crystal	symmetry	case	theory	result
ZrW4Mo5	P4/mmm	(101)-oriented surface, thickness t = 9.3 Å	r²SCAN	work function Φ 4.0 eV
MnAs2F12	P-1	-	r2SCAN+rVV10	electron effective mass 0.79 m0